Calculated properties

GaSb (F-43m), Mg on Ga's site at the Sb core of the 90° Shockley partial, Burgers vector 1/6⟨112⟩, line along ⟨110⟩, glide plane (111), core structure: glide set, with the double-period reconstruction, one defect per 17.3 Å of line by HSE06 on r²SCAN geometries (remark: the same calculation in r2SCAN missed its lab check in Si; includes the potential of a charged line, which depends on the cell; an electronic state is unsure) -> binding energy to the dislocation (positive if they attract, charge -1) 0.64 eV
GaN (P63mc), Na interstitial at the c-screw threading dislocation, screw dislocation, b = [0001], line parallel to b, lowest-energy core configuration found, 1 defect per 10.4 Å of dislocation length by dielectric-dependent r²SCAN hybrid on r²SCAN geometries (remark: the same calculation in r2SCAN missed its lab check in Si) -> binding energy to the dislocation (positive if they attract, charge +1) 1.81 eV
SiC (F-43m), Fe_Si at the Si core of the Lomer edge dislocation, Burgers vector 1/2⟨110⟩, line along ⟨110⟩, glide plane (001), core structure: 5/7 ring, one defect per 12.3 Å of line by r2SCAN meta-GGA (remark: this method missed its lab check in Si; the crystal between the cell's cores is strongly sheared) -> binding energy to the dislocation (positive if they attract, Fermi level 0.34 eV above the valence band) 0.84 eV, binding energy to the dislocation (positive if they attract, Fermi level 1.66 eV above the valence band) 1.01 eV
GaP (F-43m), arsenic on the gallium sublattice at the Ga-core 30° Shockley partial dislocation, Burgers vector 1/6⟨112⟩, line along ⟨110⟩, glide plane (111), core structure: glide set, with its core atoms paired along the line, one defect per 15.4 Å of line by r2SCAN meta-GGA (remark: this method missed its lab check in Si; includes the potential of a charged line, which depends on the cell) -> binding energy to the dislocation (positive if they attract, Fermi level at mid-gap, charge +2 at the core and +1 in the bulk) 1.43 eV, binding energy to the dislocation (positive if they attract, charge +2) 1.92 eV, binding energy to the dislocation (positive if they attract, charge +1) 1.46 eV
Si (Fd-3m), Ga_Si at the perfect screw dislocation, Burgers vector 1/2⟨110⟩, line along ⟨110⟩, core structure: glide set, reconstructed with a double period, one defect per 15.4 Å of line by r2SCAN meta-GGA (remark: this method missed its lab check) -> binding energy to the dislocation (positive if they attract, charge -1) 0.24 eV
AlAs (F-43m), As on Al's site at the As core of the 90° Shockley partial, Burgers vector 1/6⟨112⟩, line along ⟨110⟩, glide plane (111), core structure: glide set, with the double-period reconstruction, one defect per 16.1 Å of line by HSE06 on r²SCAN geometries (remark: the same calculation in r2SCAN missed its lab check in Si) -> binding energy to the dislocation (positive if they attract, Fermi level 0.77 eV above the valence band) 0.66 eV, binding energy to the dislocation (positive if they attract, Fermi level 1.45 eV above the valence band) 1.72 eV
GaAs (F-43m), interstitial Cu at the Ga core of the perfect 60° dislocation, Burgers vector 1/2⟨110⟩, line along ⟨110⟩, glide plane (111), core structure: glide set, with a 5/7 ring and a single period, one defect per 16.0 Å of line by r2SCAN meta-GGA (remark: this method missed its lab check in Si; includes the potential of a charged line, which depends on the cell) -> binding energy to the dislocation (positive if they attract, Fermi level 0.16 eV above the valence band) 0.36 eV, binding energy to the dislocation (positive if they attract, Fermi level 0.72 eV above the valence band) 1.09 eV
AlP (F-43m), interstitial zinc at the 30° Shockley partial with an aluminum core, Burgers vector 1/6⟨112⟩, line along ⟨110⟩, glide plane (111), core structure: glide set, with its core atoms paired along the line, one defect per 15.5 Å of line by r2SCAN meta-GGA (remark: this method missed its lab check in Si; includes the potential of a charged line, which depends on the cell) -> binding energy to the dislocation (positive if they attract, Fermi level 1.04 eV above the valence band) 1.16 eV, binding energy to the dislocation (positive if they attract, Fermi level 1.85 eV above the valence band) 1.16 eV